Computed values

YP (space group Fm-3m) was studied in GGA-PBE, where its ν_H equals 0.213, its longitudinal acoustic velocity (polycrystalline average) equals 6.215 km/s, its transverse sound velocity v_t of the polycrystalline aggregate equals 3.751 km/s and its θ_D from the mean sound velocity equals 434.9 K.

Within LDA, cubic SnCaO₃ is found to have a ν_H of 0.276, a longitudinal acoustic velocity (polycrystalline average) of 7.421 km/s, a transverse sound velocity v_t of the polycrystalline aggregate of 4.128 km/s and a θ_D from the mean sound velocity of 589.6 K. In the lab, SnCaO3 (orthorhombic, Pnma) shows a longitudinal speed of sound of 6.97 km/s (polycrystal) and a transverse speed of sound of 4.02 km/s (polycrystal).